rev-vdW-DF2 gives the band of the symmetric C-H stretch of CH3 bonded to C (3 modes per cell) at the reacting site before the step O-SiH2(NHtBu)* + H2O → O-SiH2(OH)* + tBuNH2 (earlier: SiH2(NHtBu)2 binds at O-H and loses NHtBu as tBuNH2) on amorphous InGaZnO4 with 6.9 OH per nm² (1.2 nm² cell) (remark: one small patch, and a learned potential made the glass) a mean bond distance of the stretching bonds of 1.104 Å. RPBE on r²SCAN geometries predicts that Cd diffusion via vacancies in CoSi2 (Fm-3m) (Si sublattice, paired with V_Si, rich limits at the elemental references or the onset of spontaneous vacancy formation, other compounds not considered) (remark: the same calculation in r2SCAN missed its lab check; a structure wasn't relaxed in its final electronic state; diffusion in real samples may be far faster) has a Q with thermal equilibrium vacancies (Co-rich limit) of 2.15 eV and a Q with thermal equilibrium vacancies (Si-rich limit) of 2.77 eV.